MACE-MPA-0 (machine-learned potential) predicts that neutral antisite Si on the Ge sublattice in GeSiC (P3̄m1) (24-atom cell, from the pure elements) has a formation enthalpy of -0.60 eV. PBEsol+DMFT gives the Zr₂TiGa₂ (101) surface (P4/mbm) (5.0 Å film) a maximum PM-phase persistent d-shell moment of 0.326 μ_B, a max. d-shell μ_inst of 1.667 μ_B and a mass enhancement factor of 1.124. PBEsol predicts that a Fe substitutional on Be in β-beryllia (1 in 16) has an onset energy of strong light absorption (abs. coeff. 10/μm) of 5.450 eV, a power reflection coefficient at 589 nm of 8.439 %, a real refractive index (589 nm) of 1.819, an optical extinction coefficient at a wavelength of 589 nm of 0.000, a real refractive index (193 nm) of 1.958 and an optical extinction coefficient at a wavelength of 193 nm of 0.202. r²SCAN gives a Zn substitutional on Ir in IrGe₄ (P3₁21) (1 in 6) a lattice parameter a of 6.247 Å, a c lattice constant of 7.869 Å, an average nearest-neighbor distance at the 8-coordinate dopant site of 2.671 Å and a relative variation of the volume per atom of 1.252 %. r²SCAN gives the CoAgAl (100) surface (I4mm) (8.7 Å film) a density of states within about 0.2 eV of the Fermi energy of 0.534 states/eV per atom, a spin polarisation of the electronic states near the Fermi level of -22.82 % and a largest local magnetic moment (spin contribution) of 1.859 μ_B. r²SCAN gives As substituting for Se in Sn3Ge4SeTe6 (R3m) (1 in 4) a lattice parameter a of 4.244 Å, a c lattice constant of 78.94 Å, an average nearest-neighbor distance at the 6-coordinate dopant site of 2.916 Å and a relative variation of the volume per atom of -0.792 %. r²SCAN predicts that the (010) surface of CoNi5Zn6 (Cmmm) (11.6 Å film) has a surface energy of 1.78 J/m^2. r²SCAN gives a neutral Co vacancy in Zr₂Co₂Au (P4/mbm) (30-atom cell) a density of states within about 0.4 eV of the Fermi energy of 0.850 states/eV per atom. PBEsol predicts that a W substitutional on vanadium in Cs₂AgVS₄ (Fddd) (1 in 4) has a computed largest Eg near the Fermi energy of 1.312 eV and a computed gap between the highest occupied and lowest unoccupied levels of 0.000 eV. TPSSh predicts that a Pt substitutional on In in zinc-blende indium(III) arsenide (F4̄3m) (1 in 16) (remark: doubtful: a hybrid seldom loses a moment, so this one has probably kept a false state from its start) has a computed gap between the highest occupied and lowest unoccupied levels of 0.000 eV, a total spin magnetic moment of the cell of 0.002 μ_B and a largest local magnetic moment (spin contribution) of 0.002 μ_B. r2SCAN+SOC predicts that Cd substituting for In (site 2 of 4) in In4Au3SnBi (P3m1) (1 in 16) (remark: doubtful: it includes the strain energy of another functional's geometry) has an energy of substitution of 0.08 eV. HSE12s gives the YZr₂Ga (110) surface (Cmcm) (4.2 Å film) a computed band gap Eg of 0.00 eV.